Compound, Case, Theory, Remark, Result
atomic N on the Rh(100) surface, "1.7 N atoms/nm², most stable site", rev-vdW-DF2, -, N height above the topmost atoms of the clean surface 0.77 Å; nearest N–Rh separation 2.02 Å; QTAIM charge of N -0.75 e
N/Mo(111), "nitrogen in the energetically favored site, area density 1.9 nm⁻²", rev-vdW-DF2, -, N height above the topmost atoms of the clean surface 0.36 Å; nearest N–Mo separation 2.05 Å; QTAIM charge of N -1.26 e
atomic N on the Al-terminated θ-CuAl2(001) surface, "most favorable site of the most weakly adsorbed atom at a surface coverage of 5.5 N atoms per nm² (4 per supercell), the rest left on the surface", rev-vdW-DF2, -, N height above the topmost atoms of the clean surface 1.05 Å; nearest N–Al separation 1.85 Å; distance from N to its nearest N neighbor in the adlayer 3.50 Å; QTAIM charge of N -2.23 e
atomic N on the Al-terminated RuAl(100) surface, "the most weakly bound atom of an adsorbed layer of 9.8 N atoms/nm² (7 per cell), with the others left on the surface, most stable site", rev-vdW-DF2, -, N height above the topmost atoms of the clean surface 0.33 Å; nearest N–Al separation 1.77 Å; nearest N–Ru separation 2.16 Å; distance from N to its nearest N neighbor in the adlayer 2.99 Å; QTAIM charge of N -1.73 e
single N_Si defect 4.4 Å beneath the Si-terminated (111) surface of C54-TiSi₂, "N relaxes to an off-site position, axes chosen so that a < b < c", rev-vdW-DF2, "the clean surface is partly reconstructed; metastable, as a structure with a displaced host atom lies lower", N height above the topmost atoms of the clean surface -5.28 Å; off-site relaxation distance of nitrogen 1.20 Å; nearest N–Si separation 1.81 Å; nearest N–Ti separation 1.92 Å; QTAIM charge of N -1.67 e; largest atomic displacement in the host lattice 0.19 Å
N at a subsurface interstitial site of the Ni/Si-terminated NiSi(111) surface, "axes b < a < c, 1.3 N atoms/nm², most stable site 2.15 to 4.3 Å deep", rev-vdW-DF2, -, N height above the topmost atoms of the clean surface -2.82 Å; nearest N–Si separation 1.75 Å; nearest N–Ni separation 1.95 Å; QTAIM charge of N -1.80 e
"N_Si in PtSi(011) (Si termination, depth 1.9 Å)", "lattice parameters b < a < c, N moves off the lattice site on relaxation", rev-vdW-DF2, "metastable, as a structure with a displaced host atom lies lower", N height above the topmost atoms of the clean surface 0.05 Å; off-site relaxation distance of nitrogen 2.15 Å; nearest N–Si separation 1.72 Å; nearest N–Pt separation 2.06 Å; QTAIM charge of N -1.26 e; largest atomic displacement in the host lattice 0.72 Å
N_Ti defect 2.2 Å below the Ti(0001) surface, nitrogen relaxes away from the ideal site, rev-vdW-DF2, "magnetic, but relaxed without spin; metastable, as a structure with a displaced host atom lies over 1 eV lower", N height above the topmost atoms of the clean surface -1.34 Å; off-site relaxation distance of nitrogen 1.26 Å; nearest N–Ti separation 2.00 Å; QTAIM charge of N -1.69 e; largest atomic displacement in the host lattice 0.81 Å
the transition state for diffusion of N into the Ir(111) surface, "the most weakly bound atom of an adsorbed layer of 5.2 N atoms/nm² (3 per cell), with the others left on the surface, between its most stable site on the surface and that up to 2.15 Å deep", rev-vdW-DF2, -, N height above the topmost atoms of the clean surface 0.14 Å; nearest N–Ir separation 1.86 Å; distance from N to its nearest N neighbor in the adlayer 3.22 Å; QTAIM charge of N -0.83 e
N_Ru defect 0.3 Å below the Ru(10-11) surface, nitrogen relaxes away from the ideal site, rev-vdW-DF2, -, N height above the topmost atoms of the clean surface 0.58 Å; off-site relaxation distance of nitrogen 2.14 Å; nearest N–Ru separation 1.95 Å; QTAIM charge of N -0.86 e; largest atomic displacement in the host lattice 0.15 Å
atomic nitrogen incorporated interstitially just below the (111)-oriented Pt surface, "least tightly bound of 2 adsorbed N per cell (4.2 per nm²), incorporated at its most favorable site 2.15 to 4.3 Å into the slab, with the others kept on the surface", rev-vdW-DF2, -, N height above the topmost atoms of the clean surface -2.80 Å; nearest N–Pt separation 1.92 Å; distance from N to its nearest N neighbor in the adlayer 4.07 Å; QTAIM charge of N -0.63 e
N_Cu defect 4.1 Å below the Cu(111) surface, nitrogen relaxes away from the ideal site, rev-vdW-DF2, -, N height above the topmost atoms of the clean surface -5.09 Å; off-site relaxation distance of nitrogen 1.67 Å; nearest N–Cu separation 1.90 Å; QTAIM charge of N -1.03 e; largest atomic displacement in the host lattice 0.13 Å
N_Al defect 4.3 Å beneath the Al/Rh-terminated (110) surface of RhAl, nitrogen relaxes away from the ideal site, rev-vdW-DF2, -, N height above the topmost atoms of the clean surface -3.25 Å; off-site relaxation distance of nitrogen 1.54 Å; nearest N–Al separation 1.83 Å; nearest N–Rh separation 2.05 Å; QTAIM charge of N -1.22 e; largest atomic displacement in the host lattice 0.38 Å
transition state for diffusion of N into the ferromagnetic Co(0001) surface, "2.1 N atoms per nm², between the lowest-energy surface and subsurface (depth ≤ 2.15 Å) sites", rev-vdW-DF2, -, N height above the topmost atoms of the clean surface -0.06 Å; nearest N–Co separation 1.70 Å; QTAIM charge of N -0.95 e; change in the slab's magnetic moment -2.6 μB
atomic nitrogen incorporated interstitially just below the (110)-oriented Ta surface, "1.6 N nm⁻², minimum-energy site for 2.15 Å ≤ depth ≤ 4.3 Å", rev-vdW-DF2, -, N height above the topmost atoms of the clean surface -3.38 Å; nearest N–Ta separation 2.03 Å; QTAIM charge of N -1.69 e
N_W defect 4.6 Å below the W(100) surface, nitrogen relaxes away from the ideal site, rev-vdW-DF2, -, N height above the topmost atoms of the clean surface -3.12 Å; off-site relaxation distance of nitrogen 1.53 Å; nearest N–W separation 2.08 Å; QTAIM charge of N -1.42 e; largest atomic displacement in the host lattice 0.44 Å
Si-terminated NiSi₂(111) with one Ni atom 3.8 Å below the surface replaced by N, nitrogen relaxes away from the ideal site, rev-vdW-DF2, "a whole plane shifted sideways, so it may depend on the slab's size", N height above the topmost atoms of the clean surface -4.09 Å; off-site relaxation distance of nitrogen 1.60 Å; nearest N–Si separation 1.74 Å; QTAIM charge of N -2.21 e; largest atomic displacement in the host lattice 0.66 Å
N in place of one Ta atom 0.9 Å below the N-terminated ε-TaN(10-11) surface, N relaxes off the site, rev-vdW-DF2, "metastable, as a structure with a displaced host atom lies over 1 eV lower", N height above the topmost atoms of the clean surface -0.37 Å; off-site relaxation distance of nitrogen 1.90 Å; distance of the nitrogen atom from the nearest neighboring nitrogen atom 1.47 Å; QTAIM charge of N -0.81 e; largest atomic displacement in the host lattice 1.17 Å
Si-terminated TaSi₂(10-12) with one Ta atom 0.8 Å below the surface replaced by N, nitrogen relaxes away from the ideal site, rev-vdW-DF2, "a host atom moved far off its site; metastable, as a structure with a displaced host atom lies lower", N height above the topmost atoms of the clean surface -1.32 Å; off-site relaxation distance of nitrogen 1.55 Å; nearest N–Si separation 1.79 Å; nearest N–Ta separation 1.98 Å; QTAIM charge of N -1.88 e; largest atomic displacement in the host lattice 1.41 Å
"N_Si in IrSi(011) (Si termination, depth 4.5 Å)", "lattice parameters b < a < c, N moves off the lattice site on relaxation", rev-vdW-DF2, -, N height above the topmost atoms of the clean surface -4.57 Å; off-site relaxation distance of nitrogen 0.88 Å; nearest N–Ir separation 2.01 Å; QTAIM charge of N -0.71 e; largest atomic displacement in the host lattice 0.19 Å
N in place of one Si atom 0.4 Å below the Sc-terminated ScSi(010) surface, "axes c < a < b, N relaxes off the site", rev-vdW-DF2, "run without spin, though it may be magnetic; a host atom moved far off its site", N height above the topmost atoms of the clean surface 0.78 Å; off-site relaxation distance of nitrogen 1.47 Å; nearest N–Sc separation 1.99 Å; QTAIM charge of N -1.63 e; largest atomic displacement in the host lattice 1.46 Å
transition state for N diffusion into Al-terminated Al₃Ta(110), "1.4 N atoms per nm², between the lowest-energy surface and subsurface (depth ≤ 2.15 Å) sites", rev-vdW-DF2, -, N height above the topmost atoms of the clean surface -1.42 Å; nearest N–Al separation 1.82 Å; nearest N–Ta separation 2.01 Å; QTAIM charge of N -2.21 e
substitutional N at the Mo site 2.4 Å below the Si-terminated (10-11) surface of hexagonal MoSi₂, nitrogen relaxes away from the ideal site, rev-vdW-DF2, "metastable, as the impurity lies lower away from the site", N height above the topmost atoms of the clean surface -0.32 Å; off-site relaxation distance of nitrogen 2.30 Å; nearest N–Si separation 1.78 Å; QTAIM charge of N -2.08 e; largest atomic displacement in the host lattice 1.03 Å
Si-terminated tetragonal WSi₂(112) with subsurface interstitial N, "1.2 nitrogen atoms per nm², in the most stable of the sites lying up to 2.15 Å under the surface", rev-vdW-DF2, -, N height above the topmost atoms of the clean surface -0.81 Å; nearest N–Si separation 1.79 Å; QTAIM charge of N -1.96 e